DFT results

LaTaO4 (Pmn2_1, no. 31)
functional: DFT (r2SCAN)
formation energy: -3.27 eV per atom

TiWO5 (I4mm, no. 107)
functional: DFT (LDA)
formation energy: -2.71 eV per atom

TiSi2C3 (P3m1, no. 156)
functional: DFT (r2SCAN)
remark: doubtful: it includes the strain energy of another functional's geometry
formation energy: 0.34 eV per atom

TaPt3S2Se6 (Pm, no. 6)
functional: DFT (LDA)
remark: doubtful: it includes the strain energy of another functional's geometry
formation energy: -0.51 eV per atom

ordered PtNiSi0.5Ge1.5 (Pm, no. 6)
functional: DFT-PBEsol
formation energy: -0.49 eV per atom

YGaAlN3 (Imm2, no. 44)
functional: revPBE
formation energy: -0.65 eV per atom

Ni4Bi3Sb (P-3m1, no. 164), P-3m1 ordered phase, 25% dissimilar pairs
functional: DFT-PBEsol
formation energy: -0.12 eV per atom

cubic ZrO2 (Fm-3m)
functional: DFT-PBE
formation energy: -3.39 eV per atom
observed: ZrO2 (phase not stated): formation enthalpy -1100.6 kJ/mol (298 K)

ZrV3N4 (Pm-3m, no. 221)
functional: DFT-PBEsol
formation energy: -1.22 eV per atom

L10 NiPt (P4/mmm, no. 123)
functional: DFT-PBE
remark: doubtful
formation energy: -0.10 eV per atom
observed: Pt0.5Ni0.5 (alloy, Fm-3m): formation enthalpy -9.264 kJ/mol (298 K, solid solution, from solid Pt and Ni)

ordered Ca0.5Sr0.5TiO3 (P4mm, no. 99)
functional: MACE-MPA-0 (machine-learned potential)
formation energy: -3.27 eV per atom

Cd5MgS6 (Cm)
functional: DFT-PBE
formation energy: -0.76 eV per atom

Pd3Al (Pm-3m)
functional: DFT (LDA)
formation energy: -0.64 eV per atom

NbW2S3Se3, two-dimensional structure
functional: DFT-PBEsol
formation energy: -0.82 eV per atom

ordered Ba0.5Sr0.5ZrO3 (Fm-3m, no. 225)
functional: DFT-PBE
formation energy: -3.40 eV per atom

Fe2Ni (Cmme)
functional: optB86b-vdW
formation energy: 0.02 eV per atom

CdFeO2 (P4/mmm, no. 123)
functional: r2SCAN+rVV10
remark: doubtful: it includes the strain energy of another functional's geometry
formation energy: -1.20 eV per atom

Re6CdGeC2 (P4/mmm, no. 123)
functional: DFT-PBEsol
formation energy: 0.54 eV per atom

NaBaV2O6 (P4/mmm, no. 123)
functional: PBE+U
formation energy: -2.54 eV per atom

spinel ZnGa2O4 (Fd-3m, no. 227)
functional: DFT (LDA)
formation energy: -2.06 eV per atom

Ge2Ga2Te5 (P-3m1)
functional: DFT (LDA)
remark: doubtful: it includes the strain energy of another functional's geometry
formation energy: -0.12 eV per atom

V12AlGe3 (Pmmm, no. 47)
functional: DFT-PBE
formation energy: -0.28 eV per atom

Ba2CeCrS6 (P4/mmm)
functional: r2SCAN+rVV10
remark: doubtful: it includes the strain energy of another functional's geometry
formation energy: -1.73 eV per atom

Cd2Bi (P6/mmm, no. 191)
functional: DFT (r2SCAN)
remark: doubtful: it includes the strain energy of another functional's geometry
formation energy: 0.17 eV per atom